First-principles data

compound & space group & functional & remark & excess enthalpy over a mechanical mixture of Cmcm ScGa and Cmcm ScAl [meV atom⁻¹] \\
\hline
Sc2AlGa & Amm2 & DFT-HSE06 & doubtful: the cell and its end members may not have kept one structure & 13.59 \\